Calculated properties

Task: estimate the PET-MAD-S 1.6 (machine-learned potential) result for ordered BeHgS0.5Te1.5 (#25) (remark: without LO-TO splitting).
Answer: maximum zone-center phonon frequency (no LO-TO splitting) 476 cm-1

Task: estimate the PET-OMAD-S (machine-learned potential) result for MoAuAl (I4mm) (remark: without LO-TO splitting).
Answer: maximum zone-center phonon frequency (no LO-TO splitting) 330 cm-1

Task: estimate the DFT (PBEsol) result for VSc2C2 (#15) (remark: without LO-TO splitting).
Answer: maximum zone-center phonon frequency (no LO-TO splitting) 694 cm-1

Task: estimate the DFT (PBEsol) result for CuInGa4Se8 (P-42m) (remark: without LO-TO splitting).
Answer: maximum zone-center phonon frequency (no LO-TO splitting) 277 cm-1